r2SCAN gives tetragonal Mn₄Co₅Zn (space group P4/mmm) a formation energy of -0.07 eV per atom.
r2SCAN+rVV10 shifted to the HSE06 gap gives monoclinic CsBiP₂S₆ (space group P2₁) a refractive index at 589 nm (at 18° from a) of 2.59, a refractive index at 589 nm (along b) of 2.60 and a refractive index at 589 nm (at 23° from c) of 2.65.
r2SCAN gives orthorhombic Y₃ScSe₄ (space group Cmmm) an elastic constant (C44) of 19.3 GPa, an elastic constant (C55) of 90.7 GPa and an elastic constant (C66) of 18.7 GPa.
r2SCAN+rVV10 predicts that monoclinic Ti₃Sn₅S₁₂ (space group Pm) has a bulk modulus of 35 GPa.
r2SCAN gives orthorhombic Sc₃Co₂Ga₉ (space group Immm) a states at the Fermi level per eV per atom of its element (Sc 3d) of 0.32, a states at the Fermi level per eV per atom of its element (Co 3d) of 0.38, a states at the Fermi level per eV per atom of its element (Ga 4s) of 0.011 and a states at the Fermi level per eV per atom of its element (Ga 4p) of 0.084.
r2SCAN gives orthorhombic Sc₆AgAu₅ (space group Cmmm) a colour CIELAB (L*) of 64, a colour CIELAB (a*) of 17, a colour CIELAB (b*) of 6 and a colour CIELAB (C*) of 17.
r2SCAN gives La8Zn (space group I4/mmm) (remark: elastically unstable) a density of 6.43 g/cm³.
r2SCAN gives K2LiOCl (space group P4/mmm) a volume of 21.1 Å³ per atom.